* Ge, V_Ge–N_Ge complex, defect charge -1, lattice constants taken from experiment: r2SCAN meta-GGA (remark: such values missed their lab check; the ground state's spin is unsure; one k-point can split like atoms by about 0.3 eV) initial-state Ge 2p binding-energy shift from the perfect crystal (mean over 3 atoms 2.6 Å from the defect's centre) 0.30 eV, initial-state Ge 2p binding-energy shift from the perfect crystal (one atom 2.9 Å from the defect's centre) -0.85 eV, initial-state Ge 2p binding-energy shift from the perfect crystal (mean over 2 atoms 3.0 Å from the defect's centre) 0.03 eV, initial-state Ge 2p binding-energy shift from the perfect crystal (mean over 2 atoms 3.9 Å from the defect's centre) -0.09 eV, initial-state Ge 2p binding-energy shift from the perfect crystal (mean over 2 atoms 4.0 Å from the defect's centre, the lower in value of 2 sorts there) -0.09 eV, initial-state Ge 2p binding-energy shift from the perfect crystal (mean over 2 atoms 4.0 Å from the defect's centre, the higher in value of 2 sorts there) 0.00 eV